First-principles data

r2SCAN meta-GGA run on YCoC (P4/mmm) finished: bulk modulus B = 135 GPa